Computed values

crystal, symmetry, experiment, theory, shear modulus [GPa], Young's modulus [GPa]
Ni1 Sc1, "Pm3̄m, No. 221", -, r2SCAN meta-GGA, 49, 129
O2 Zr1, "Pca2₁, No. 29", "O2 Zr1 (monoclinic, P21/c): shear modulus = 96.3 GPa (polycrystal, 298 K); O2 Zr1 (phase not stated): Young's modulus = 190 GPa (298 K)", r2SCAN meta-GGA, 107, 273
Au1 In3 O6, "C2/m, No. 12", -, r²SCAN+rVV10, 40, 106
Li5 O5 Ta1, "C2/m, No. 12", -, r2SCAN meta-GGA, 75, 184
B1 Ta1 W1, "P4/mbm, No. 127", -, r2SCAN meta-GGA, 188, 464
Al9 Fe1 Mg3 Si5, "P6̄2m, No. 189", -, r2SCAN meta-GGA, 55, 137
Cu4 Gd1 In1, "F4̄3m, No. 216", -, r2SCAN meta-GGA, 55, 141
MgSiO3, P-1, "MgSiO3 (perovskite (GdFeO3 type), Pnma): shear modulus = 184.2 GPa (Hill average); MgSiO3 (phase not stated): Young's modulus = 90 GPa (ceramic)", r2SCAN meta-GGA, 61, 154
Fe2 Li1 N3 Sr2, "C2/c, No. 15", -, r2SCAN meta-GGA, 44, 111
B3 Mn8 Si2, "Pmmn, No. 59", -, r2SCAN meta-GGA, 115, 275
BiInS2, P21/m, -, r2SCAN meta-GGA, 15, 41
In1 Ni2 Sc6, "Immm, No. 71", -, r2SCAN meta-GGA, 32, 85